DFT results

formula & case & theory & remark & result \\
\hline
Cu_ad on fcc Cu(311) & unreconstructed surface & GGA-PBEsol & not checked against measurements & formation energy (against the bulk) 0.25 eV \\
H interstitial in 3:1:1 (In:Ga:Zn) amorphous In-Ga-Zn oxide & mean over 13 sites with 2 In around the site, Fermi level at the conduction band minimum, against ½H2 & HSE & a learned potential made the glass; not checked against measurements & formation energy (charge -1, counting only the hydride at -1) 1.24 eV \\
c-CH(SiCl)CHCHCHCH on CoSi(100) with mixed Co/Si termination & - & r²SCAN+rVV10//rev-vdW-DF2 & the same calculation in rev-vdW-DF2 missed its lab check; the slab's lower magnetic state isn't used & formation energy (against HCl(g), SiH4(g), CH4(g) and H2(g)) 3.57 eV \\
interstitial O$_2$ in amorphous InGaZnO_x (In:Ga:Zn = 2:1:2) & adjacent to a void, where the 0 charge state is a spin-triplet O$_2$ molecule with one O coordinated to no cation and the other to Zn at 2.44 Å, Fermi energy at the conduction band edge, with respect to gaseous O$_2$ & HSE & a learned potential made the glass; not checked against measurements, and a related check on crystals missed; without dispersion; one site in one model; includes a lasting rearrangement of the glass & formation energy (charge -1) 0.38 eV; formation energy (charge -2) 0.20 eV \\
oxygen vacancy in amorphous In–Ga–O (In:Ga = 3:1) & mean over sites, E$_F$ = E$_c$, versus ½O$_2$ & HISS & a learned potential made the glass; not checked against measurements & formation energy (charge +2) 3.64 eV \\
Ni(CH$_2$CHCH)(ads) on NiSi$_2$(111) with Si termination & - & rev-vdW-DF2 & this method missed its lab check & formation energy (against Ni(s), CH4(g) and H2(g)) 2.81 eV \\
CH adsorbed on Rh(111) precovered with 4.0 C per nm² & 1.01 nm² cell & optB88-vdW//rev-vdW-DF2 & the same calculation in rev-vdW-DF2 missed its lab check on clean surfaces & formation energy (against CH4(g) and H2(g)) 0.94 eV; change in adsorption energy from the clean surface (positive if weaker) 0.28 eV \\
F_O in low-density a-InGaZnO$_4$ (5.24 g/cm³) & site-averaged, E$_F$ at the CBM, relative to ½F$_2$ and ½O$_2$ & HSE06 (relaxed in HSE06) & a learned potential made the glass; not checked against measurements; some of its traps are shallow in r2SCAN, and may ionise in a larger cell & formation energy (charge -1) 0.21 eV \\
CHCH$_2$OH/Co(0001) adsorption system & - & optB88-vdW//rev-vdW-DF2 & the same calculation in rev-vdW-DF2 missed its lab check & formation energy (against CH4(g), H2O(g) and H2(g)) 2.07 eV \\
H adatom on Ru(0001) precovered with 7.5 CO per nm² & supercell area of 1.59 nm² & RPBE//rev-vdW-DF2 & the same calculation in rev-vdW-DF2 missed its lab check on clean surfaces & formation energy (against H2(g)) -0.28 eV \\
O interstitial in 2:1:3 (In:Ga:Zn) amorphous In-Ga-Zn oxide & at a site where it rests at charge 0 as a peroxide ion, with O bonded to In at 2.09 Å, In at 2.19 Å, and O bonded to In at 2.20 Å, Zn at 2.24 Å, Fermi level at the conduction band minimum, against ½O2 & HSE & a learned potential made the glass; not checked against measurements, and a related check on crystals missed; one site in one model & formation energy (charge 0) 0.97 eV; formation energy (charge -2) -0.88 eV \\
cyclo[C(C)CCHCHCHCH] adsorbed on Mo(110) precovered with 10.7 O per nm² & supercell area of 1.12 nm² & optB88-vdW//rev-vdW-DF2 & the same calculation in rev-vdW-DF2 missed its lab check on clean surfaces; the layer has a lower arrangement that the search missed & formation energy (against CH4(g) and H2(g)) 7.35 eV; change in adsorption energy from the clean surface (positive if weaker) 1.19 eV \\
an O vacancy near the interface of amorphous HfO2 on amorphous In3GaZn2O8 & 4.0 Å into the amorphous In3GaZn2O8 from interface 1, at a site bonded to 3 In + 1 Zn, Fermi level at the VBM of amorphous In3GaZn2O8, against O2 molecules & HSE & one site in one model; the defect moves or rebonds away from this site; a lower structure may be missing; not checked against measurements & formation energy (charge +2) -2.25 eV \\
CH3C(O)CC(CH2)O adsorbed on Ir(211) & - & RPBE//rev-vdW-DF2 & the same calculation in rev-vdW-DF2 missed its lab check & formation energy (against CH4(g), H2O(g) and H2(g)) 6.72 eV \\
cyclo-C(CO)CCHCHCH_ads at the Pt(111) surface & - & RPBE//rev-vdW-DF2 & the same calculation in rev-vdW-DF2 missed its lab check & formation energy (against H2O(g), CH4(g) and H2(g)) 9.21 eV \\
interstitial O in amorphous In-Ga-Zn oxide (In:Ga:Zn = 4:1:1) & at a site where it rests at charge 0 as a peroxide ion, with O bonded to Ga at 1.89 Å, In at 2.26 Å, and O bonded to Zn at 1.98 Å, In at 2.21 Å, Ga at 2.21 Å, Fermi level at the conduction band minimum, against ½O2 & DD-PBE0 & a learned potential made the glass; not checked against measurements, and a related check on crystals missed; one site in one model; includes a lasting rearrangement of the glass & formation energy (charge -2) -1.56 eV \\
interstitial O in non-crystalline Ga-Zn oxide of metal ratio Ga:Zn = 5:1 & at a site where it rests at charge 0 as a peroxide ion, with O bonded to Ga at 1.94 Å, Ga at 2.27 Å, and O bonded to Ga at 1.92 Å, Zn at 2.25 Å, Ga at 2.32 Å, Fermi level at the conduction band minimum, against ½O2 & HSE & a learned potential made the glass; not checked against measurements, and a related check on crystals missed; one site in one model & formation energy (charge 0) 1.40 eV; formation energy (charge -2) -2.32 eV \\
fluorine substituting for oxygen in amorphous indium gallium zinc oxide (In:Ga:Zn = 5:1:3) & E$_F$ at CBM, vs. ½F$_2$ and ½O$_2$, original O-site coordination: 1 Zn (2.10 Å) + 3 In (2.10, 2.12, 2.33 Å) & HSE & a learned potential made the glass; not checked against measurements; one site in one model; the ion has left its site, so it's more like an interstitial near a neutral vacancy & formation energy (charge -1) 0.51 eV \\
SiClOCH(CH2N(CH3)2)(CH3) adsorbed on Ni/Si-terminated NiSi(010) (axes b < a < c) & - & rev-vdW-DF2 & this method missed its lab check; some starts fell apart, so it may be short-lived & formation energy (against CH4(g), NH3(g), H2O(g), SiH4(g), HCl(g) and H2(g)) 0.95 eV \\
SiH$_3$SiHSiH$_3$(ads) on NbSi$_2$(10-12) with Si termination & - & rev-vdW-DF2 & this method missed its lab check; some starts fell apart, so it may be short-lived & formation energy (against SiH4(g) and H2(g)) -1.65 eV \\
Cu(CF3C(O)CC(CF3)O)(vtms) adsorbed on Al-terminated θ-CuAl2(001) & vtms: vinyltrimethylsilane, SiC5H12 & optB88-vdW//rev-vdW-DF2 & the same calculation in rev-vdW-DF2 missed its lab check & formation energy (against Cu(s), CH4(g), SiH4(g), H2O(g), HF(g) and H2(g)) 9.22 eV \\
Mo(CO)5 adsorbed on Si-terminated tetragonal MoSi2(112) & - & rev-vdW-DF2 & this method missed its lab check & formation energy (against Mo(s), CH4(g), H2O(g) and H2(g)) 8.42 eV \\
SiClI(ads) on Mo$_3$Si(110) with Si termination & - & RPBE//rev-vdW-DF2 & the same calculation in rev-vdW-DF2 missed its lab check & formation energy (against HCl(g), SiH4(g), HI(g) and H2(g)) -1.90 eV \\
self-trapped holes (peroxide, charge state +2) in amorphous In-Zn-O (In:Zn = 1:5) & on atoms within a few Å of an O site at the top of the valence band, originally bonded to Zn at 1.97 Å, Zn at 1.98 Å, Zn at 2.09 Å, In at 2.10 Å, Fermi level at the conduction band minimum, against the perfect film & HSE06 (relaxed in HSE06) & a learned potential made the glass; not checked against measurements, and a related check on crystals missed; one site in one model & formation energy (charge +2) 2.82 eV \\
N-for-O substitution in amorphous In-Zn oxide with 1 In to every 1 Zn & O site whose first shell was In at 2.10, 2.14, 2.17 and 2.18 Å, electron chemical potential at the CBM, atomic chemical potentials set by ½N$_2$ and ½O$_2$ & HSE & a learned potential made the glass; not checked against measurements, and a related check on crystals missed; a single hole may be bound too weakly; one site in one model & formation energy (charge 0) 5.02 eV \\
CCCH2CHO adsorbed on W(110) & - & r²SCAN+rVV10//rev-vdW-DF2 & the same calculation in rev-vdW-DF2 missed its lab check & formation energy (against CH4(g), H2O(g) and H2(g)) 2.42 eV \\
N on O's site in amorphous In-Ga oxide (In:Ga = 1:5) & at an O site originally bonded to Ga at 1.85 Å, Ga at 1.90 Å, Ga at 1.91 Å, Fermi level at the conduction band minimum, against ½N2 and ½O2 & HISS & a learned potential made the glass; not checked against measurements, and a related check on crystals missed; a single hole may be bound too weakly; one site in one model & formation energy (charge 0) 4.50 eV \\
CH$_3$NCH(ads) on β-Mo$_2$N(001) (Mo/N-term.) & - & optB88-vdW//rev-vdW-DF2 & the same calculation in rev-vdW-DF2 missed its lab check & formation energy (against CH4(g), NH3(g) and H2(g)) 1.00 eV \\
SiF$_2$N(CH$_3$)$_2$(ads) on CoSi$_2$(111) with Si termination & - & optB88-vdW//rev-vdW-DF2 & the same calculation in rev-vdW-DF2 missed its lab check & formation energy (against CH4(g), NH3(g), SiH4(g), HF(g) and H2(g)) -2.84 eV \\
one added water molecule (whole or as two hydroxyls) in amorphous Ga-Zn oxide (Ga:Zn = 1:1) & at a site beside a void where it rests at charge 0 as two hydroxyls, with O bonded to Zn at 1.93 Å, Zn at 2.00 Å, Zn at 2.10 Å, and O bonded to Zn at 1.90 Å, Fermi level at the conduction band minimum, against water vapour & DD-PBE0 & a learned potential made the glass; not checked against measurements, and a related check on crystals missed; without dispersion; one site in one model & formation energy (charge 0) -0.54 eV \\
Cl on O's site in amorphous In-Zn oxide (In:Zn = 5:1) & mean over sites, Fermi level at the conduction band minimum, against ½Cl2 and ½O2 & HSE06 (relaxed in HSE06) & a learned potential made the glass; not checked against measurements; some sites trap no further electrons & formation energy (charge +1) 0.89 eV \\
F interstitial in 2:3:1 (In:Ga:Zn) amorphous In-Ga-Zn oxide & fluoride site in the -1 state, F–cation distances 1.88 Å (Ga) and 1.97 Å (Zn), E$_F$ at the CB edge, ref. ½F$_2$ & DD-PBE0 & a learned potential made the glass; not checked against measurements; one site in one model; includes a lasting rearrangement of the glass & formation energy (charge -1) -2.97 eV \\